First-principles data

SrRuIrGa2 (I-4m2) by HSE06 hybrid DFT -> electronic DOS in a window of about ±0.4 eV centered on the Fermi energy 0.565 states/eV per atom
LaPdNi3B (P6/mmm), neutral Pd-on-La antisite (18-fold site), 36-atom cell by DFT (PBEsol) -> electronic DOS in a window of about ±0.4 eV centered on the Fermi energy 0.428 states/eV per atom
Sr2MgRhO6 (I4/m, no. 87), neutral O vacancy defect (VO) (4-fold site), 30 atoms per supercell by HSE06 hybrid DFT (remark: not the ground state) -> electronic DOS in a window of about ±0.4 eV centered on the Fermi energy 0.074 states/eV per atom, spin polarization around the Fermi energy -99.16 %, cell spin magnetic moment 7 μ_B, largest local magnetic moment (spin contribution) 1.246 μ_B
TaTiFe (Imma, no. 74) by r2SCAN meta-GGA -> electronic DOS in a window of about ±0.4 eV centered on the Fermi energy 0.730 states/eV per atom, spin polarization around the Fermi energy 33.82 %, G_Hill 79.63 GPa, polycrystalline Young's modulus (Hill) 206.2 GPa, largest local magnetic moment (spin contribution) 1.917 μ_B, Hill-averaged Poisson ratio 0.295
La2RhCo3As4 (C222), Si substituting for As (site 1 of 3), 1 in 12 by r2SCAN meta-GGA -> electronic DOS in a window of about ±0.4 eV centered on the Fermi energy 0.569 states/eV per atom, spin polarization around the Fermi energy -1.09 %, cell spin magnetic moment 3.791 μ_B, largest local magnetic moment (spin contribution) 1.394 μ_B
NiAu3 (P4/mmm, no. 123) by mBEEF (remark: doubtful: the average over energy may be far from the value at the Fermi level itself, and can even change the other way) -> electronic DOS in a window of about ±0.4 eV centered on the Fermi energy 0.891 states/eV per atom
ZrMoTiSe3Te3 (Cm, no. 8) by rev-vdW-DF2 -> electronic DOS in a window of about ±0.4 eV centered on the Fermi energy 0.625 states/eV per atom
Y3SeS2 (P-3m1, no. 164), La replacing Y (LaY) (next to 6 S), 1 in every 12 substituted by HSE06 hybrid DFT -> electronic DOS in a window of about ±0.4 eV centered on the Fermi energy 0.420 states/eV per atom
Mn3Se4Te2 (P3m1, no. 156), neutral Te-on-Se antisite (TeSe) (site 1 of 4), 36 atoms per supercell by r²SCAN+rVV10 -> electronic DOS in a window of about ±0.4 eV centered on the Fermi energy 0.361 states/eV per atom, spin polarization around the Fermi energy 69.15 %, cell spin magnetic moment 36.89 μ_B, largest local magnetic moment (spin contribution) 3.597 μ_B
Mn8V3FeAl4 (Pm-3m, no. 221) by mBEEF (remark: doubtful) -> electronic DOS in a window of about ±0.4 eV centered on the Fermi energy 0.702 states/eV per atom, spin polarization around the Fermi energy -16.75 %, largest local magnetic moment (spin contribution) 2.709 μ_B
NiAs-type titanium monoselenide, Li replacing Ti (LiTi), 1 in every 18 substituted by r2SCAN meta-GGA -> electronic DOS in a window of about ±0.4 eV centered on the Fermi energy 0.732 states/eV per atom
TiMoMn4 (F-43m), Fe substituting for Mn, 1 in 16 by DFT-LDA -> electronic DOS in a window of about ±0.4 eV centered on the Fermi energy 1.456 states/eV per atom
Pd2In3 (P-3m1, no. 164), Y replacing In (YIn) (11-fold site), 1 in every 18 substituted by OFR2 -> electronic DOS in a window of about ±0.4 eV centered on the Fermi energy 0.306 states/eV per atom
MgLa2Sn9 (P4/mmm, no. 123), As replacing Sn (AsSn) (site 3 of 4), 1 in every 18 substituted by HSE12s -> electronic DOS in a window of about ±0.4 eV centered on the Fermi energy 0.450 states/eV per atom
Ir7In (Fm-3m, no. 225) by r2SCAN meta-GGA -> electronic DOS in a window of about ±0.4 eV centered on the Fermi energy 0.753 states/eV per atom
B2 YbZn by r2SCAN meta-GGA (remark: doubtful) -> electronic DOS in a window of about ±0.4 eV centered on the Fermi energy 4.059 states/eV per atom
SnSi2Ge3C2 (Pmm2) by r2SCAN meta-GGA -> electronic DOS in a window of about ±0.4 eV centered on the Fermi energy 0.268 states/eV per atom
MgZrPtPd (F-43m), Zn substituting for Mg, 1 in 8 by OFR2 -> electronic DOS in a window of about ±0.4 eV centered on the Fermi energy 0.595 states/eV per atom
Ti2Rh (I4/mmm, no. 139), Li replacing Rh (LiRh), 1 in every 9 substituted by SG4 -> electronic DOS in a window of about ±0.4 eV centered on the Fermi energy 0.668 states/eV per atom
Ti3AlC (C2/m, no. 12) by HSE06 hybrid DFT -> electronic DOS in a window of about ±0.4 eV centered on the Fermi energy 0.456 states/eV per atom
Sc2SbBi (P6_3/mmc, no. 194) by r2SCAN meta-GGA -> electronic DOS in a window of about ±0.4 eV centered on the Fermi energy 0.226 states/eV per atom
Zr4AlGe7 (C2, no. 5), neutral Al-on-Ge antisite (AlGe) (site 2 of 5), 48 atoms per supercell by DFT (PBEsol) (remark: doubtful: it relaxed to a cell whose proportions differ from the given one's by over 8%) -> electronic DOS in a window of about ±0.4 eV centered on the Fermi energy 0.235 states/eV per atom
NbW3S7Te (P3m1, no. 156) by OFR2 -> electronic DOS in a window of about ±0.4 eV centered on the Fermi energy 0.223 states/eV per atom
HfZrTiN2 (Cm, no. 8) by DFT (PBEsol) -> electronic DOS in a window of about ±0.4 eV centered on the Fermi energy 0.455 states/eV per atom, formation energy referenced to the C2/m phases of Zr2TiN2 and Hf2TiN2 1.968 meV per atom
Nb3Te (Pm-3n, no. 223), N replacing Te (NTe), 1 in every 8 substituted by r²SCAN+SOC -> electronic DOS in a window of about ±0.4 eV centered on the Fermi energy 0.515 states/eV per atom
Ga6S6Te2Se (C2/m) by DFT-LDA -> electronic DOS in a window of about ±0.4 eV centered on the Fermi energy 0.253 states/eV per atom
Sc6PtSe2 (P-62m, no. 189) by r²SCAN+SOC -> electronic DOS in a window of about ±0.4 eV centered on the Fermi energy 0.977 states/eV per atom
ScSbSeTe2 (C2/m), neutral Te-on-Se antisite (next to 6 Sb), 30-atom cell by r²SCAN-L -> electronic DOS in a window of about ±0.4 eV centered on the Fermi energy 0.208 states/eV per atom
ZrTi2V3C6 (C2/m, no. 12), Mo replacing Ti (Mo_Ti), 1 in every 4 substituted by DFT-LDA -> electronic DOS in a window of about ±0.4 eV centered on the Fermi energy 0.432 states/eV per atom
La2PdCu3Al4 (C222, no. 21), Ag replacing Cu (AgCu) (4-fold site), 1 in every 9 substituted by DFT (PBEsol) -> electronic DOS in a window of about ±0.4 eV centered on the Fermi energy 0.661 states/eV per atom
TiAg2Al9 (P4/mmm) by DFT (PBEsol) -> electronic DOS in a window of about ±0.4 eV centered on the Fermi energy 0.417 states/eV per atom
tavorite-type LiPVO4F, Sn replacing P (Sn_P), 1 in every 4 substituted by DFT (PBEsol) -> electronic DOS in a window of about ±0.4 eV centered on the Fermi energy 0.328 states/eV per atom, spin polarization around the Fermi energy 99.90 %, cell spin magnetic moment 7 μ_B, largest local magnetic moment (spin contribution) 1.467 μ_B